Calculated properties

Formula; Case; Theory; Remark; Result
the gas-phase dissociation Pt(MeCp)Me2 → Pt(MeCp)Me + CH3; -; PBE0-D3(BJ)//ωB97X-D3(BJ); "not checked against measurements; a ground state's spin is unsure"; bond cleavage energy at 0 K 2.54 eV
InN; interstitial Cu atom (Cu_i); DD-RSH-CAM; "an unsure finite-size correction; a lower state may be missing; less sure for a partly filled d or f shell; a charge may not be stable; this method missed its lab check"; "trap level E_t − E_v (2+/1+) 0.29 eV; trap depth E_c − E_t (2+/1+) 0.39 eV"